Computed values

With GGA-PBEsol, we obtain for a neutral In vacancy in Al3InSb4 (P-43m) (32-atom cell) an average outward breathing displacement of the defect's nearest neighbours of -0.481 angstrom and a displacement d_max of the most displaced host atom of 0.481 angstrom. Calculations on the (0001) surface of beta-Si3N4 (P63/m) (5.9 Å film) with GGA-PBE yield an ionization energy of 6.2 eV. With GGA-PBEsol, we obtain for Hf substituting for Ti (11-fold site) in Ti2Pd3Si2 (R3m) (1 in 8) a unit-cell edge length a of 4.198 angstrom, a cell parameter along the c axis of 21.41 angstrom, a mean dopant-site bond length (CN = 11) of 2.846 angstrom and a ΔV_atom/V_atom of 1.060 %. With r²SCAN, we obtain for the tetragonal dimanganese arsenide(001) surface (12.6-Å-thick slab) a net magnetization of 2.1 μB/atom. With revTPSS, we obtain for ω-tungsten diboride a mean density of states in a window of roughly ±0.4 eV centred on E_F of 0.271 states/eV per atom. Calculations on LuLaB8 (Pmc2_1) with GGA-PBEsol yield a mean density of states in a window of roughly ±0.4 eV centred on E_F of 0.123 states/eV per atom. Calculations on neutral V_W in Ti2WSi6 (C222) (calculated in a cell of 36 atoms) with r2SCAN+rVV10 yield a mean density of states in a window of roughly ±0.4 eV centred on E_F of 0.316 states/eV per atom. With rev-vdW-DF2, we obtain for a neutral Ru vacancy in YRu2Si2 (I4/mmm) (25-atom cell, from the pure elements) (remark: doubtful: it includes the strain energy of another functional's geometry) a formation energy E_f of 2.3 eV. Calculations on neutral S_As in a sheet of AsSbSTe2 (biaxial strain ε_∥ = +1.5%, cell size 35 atoms) with PBE+D3(BJ) (remark: doubtful) yield a net magnetic moment of the simulation cell (spin only) of 0.000 Bohr magnetons and a maximum local spin moment of 0.000 Bohr magnetons. Calculations on In2AlP3 (Imm2) with GGA-PBEsol yield a mean atomic volume of 24 Å³ per atom. Calculations on a 2D sheet of Hf2ZrS2Se4 (Cm) (1 monolayer) with HSE06@PBE yield a calculated bandgap energy of 1.4 eV. Calculations on neutral S_Au (site 1 of 2) in Au2SnS3 (Cc) (calculated in a cell of 36 atoms) with GGA-PBE (remark: doubtful) yield a calculated widest band gap in the vicinity of the Fermi level of 0.510 eV.